First-principles data

Pb4SnSi3 in Amm2 was studied in DFT-PBEsol, where its density of states within about 0.4 eV of the Fermi energy equals 0.388 states/eV per atom and its maximum zone-centre vibrational frequency of the computational cell equals 446.2 cm-1.
TiMgO3 in R32 (using the MgHfO3 cell parameters) was studied in DFT-HSE06, where its calculated band gap Eg equals 2.97 eV. As measured, unstrained TiMgO3 (R-3) has a band gap of 3.7 eV (298 K).
Sc3MgC in Pm-3m was studied in PET-OMAD-S (machine-learned potential), where its bulk modulus B equals 85 GPa.
Mg2OS in Pmmn was studied in DFT-r2SCAN, where its calculated band gap Eg equals 3.93 eV.
Within DFT-HSE06, Ba2BiSbO6 in C2/m is found to have a formation energy of -2.04 eV per atom.
Within DFT-r2SCAN, ZnCd3Se4 in P-43m (at a pressure of 10 GPa) is found to have a cell volume per atom of 23.8 Å³ per atom.
Within SevenNet-0 (machine-learned potential), Al2Lu6O in Fm-3m is found to have a Voigt–Reuss–Hill shear modulus of 12.26 GPa, a Hill Young's modulus EH of 34.25 GPa, an elastic modulus C11 of 68.68 GPa, an elastic modulus C12 of 48.20 GPa, an elastic modulus C44 of 13.84 GPa and a ν_VRH of 0.396.
Within vdW-DF3-opt2, Al4GaInN6 in Cm is found to have a formation energy of -1.12 eV per atom.
Within r²SCAN+rVV10+SOC, TaSc4Mg3 in P4/mmm is found to have a formation energy of 0.02 eV per atom.
Within DFT-PBEsol, Ga2Ta3 in P4/mbm is found to have a cell volume per atom of 16.2 Å³ per atom.
Pt2Rh3Ca2B4 in Fmmm was studied in BEEF-vdW, where its formation energy equals -0.53 eV per atom.
Within DFT-PBEsol, PbCa3Sr3S8 in R-3m is found to have a Voigt–Reuss–Hill shear modulus of 29.56 GPa, a Hill Young's modulus EH of 73.65 GPa, an elastic modulus C11 of 84.33 GPa, an elastic modulus C12 of 26.95 GPa and an elastic modulus C13 of 32.28 GPa.
Within PBEsol+D3(BJ), GaInS3 in Cmc21 is found to have a cell volume per atom of 21.1 Å³ per atom.
Al4GaAs5 in Imm2 was studied in DFT-PBEsol, where its formation energy equals -0.41 eV per atom.
Within LDA+SOC, AlGaZr6 in P-6m2 is found to have a density of states within about 0.2 eV of the Fermi energy of 0.876 states/eV per atom.
wolframite-type TaInO4 (biaxially strained by -0.5% in the (001) plane) was studied in DFT-PBEsol, where its min. optical phonon freq. at Γ (imag. as negative) equals 105.6 cm-1.